Calculated properties

r²SCAN gives Li₂Ba₄Si₄O₁₂Te(101) surface [No. 121] (remark: may be polar) a surface formation energy of 1.0 J m-2.
r²SCAN gives the point defect V(O)⁰ in Lu₇SnW₁₁SbO₄₈ [No. 1] a vacancy-induced change in total magnetic moment of 0.00 μB.
r²SCAN predicts that La₅In₃O [No. 140] has a ΔHf of -1.2 eV per atom.
r2SCAN0 predicts that MgHfNb₆O₁₁ [No. 11] has a net magnetic moment μ of 0.0 μB per atom.
r2SCAN+rVV10 gives HgZnSbI(001) surface [No. 51] a surface formation energy of 0.2 J m-2.
HSE06, as a correction to r2SCAN+rVV10 predicts that the (0001) surface of W3MoS8 [P-6m2] has a HSE06 ionization potential of the most stable surface of 5.50 eV and an electron affinity (EA) from the HSE06 hybrid functional of 4.19 eV.
r²SCAN gives Tc₂AlGe₃ [No. 38] a ΔHf of -0.2 eV per atom.
HSEsol predicts that stannite Cu₂CdGeTe₄ has a ΔHf of -0.3 eV per atom.